Simulation summary

r2SCAN meta-GGA gives the Si–vacancy complex (Si(Zr)–V(O)) in baddeleyite (zirconium dioxide) (charge state 0, at the O site coordinated by 3 Zr at 2.05–2.16 Å) (remark: such values missed their lab check) an O 1s binding energy shift relative to defect-free bulk in the initial-state approximation (single atom 5.2 Å from the defect centre) of 0.35 eV.